Calculated properties

[rev-vdW-DF2//r2SCAN+rVV10] Si(111) with all top-layer Si atoms singly H-terminated, reaction Si-H* + BCl3 → Si-BCl2* + HCl (ligand exchange on a hydrogen-ended surface), 1.15 nm² supercell (remark: not checked against measurements): energy barrier relative to the adsorbed reactants = 1.46 eV, ETS relative to the separated reactants = 1.19 eV, activation barrier for the reverse reaction, starting from the adsorbed products = 0.80 eV, effective barrier with desorption included (largest climb from any state to a later one along the reaction path) = 1.46 eV